First-principles data

According to r²SCAN on HSE06 geometries, Hf on the Al site neighboring a native N interstitial in aluminum nitride (charge +1, spin 1/2, about C1 symmetry, nucleus: Al with 4 N at 1.86 to 1.89 Å, 5.21 Å from the atom with the most spin) (remark: the isotropic part lacks core polarization) has an a_iso(²⁷Al) of 6.95 MHz and a ²⁷Al anisotropic hyperfine constant b (A∥ = a + 2b) of 0.95 MHz.